Simulation summary

* Mo2S3Se, 2D sheet, uniaxial strain of -1.5% parallel to the shortest primitive vector: GFN1-xTB (tight binding) harmonic mean of the directional hole effective masses 1.384 m_0, energy difference ΔE with respect to the unstrained lattice 1.775 meV/atom, in-plane uniaxial stress (+ tensile, − compressive) -1.233 N/m
* La2Ti2O7 (Cmc21): DFT-r2SCAN (remark: doubtful) harmonic mean of the directional hole effective masses 3.948 m_0
* MgSn5O6 (P4mm, No. 99), ε_biax = +0.8% in the (001) plane: PBE+D3(BJ) harmonic mean of the directional hole effective masses 1.505 m_0, energy difference ΔE with respect to the unstrained lattice 1.023 meV/atom, mean biaxial stress (tension positive) 1.304 GPa
* Li2CoSnS4 (Fmm2, No. 42): DFT-PBEsol (remark: doubtful: the gap is so narrow that the bands may be inverted) harmonic mean of the directional hole effective masses 3.072 m_0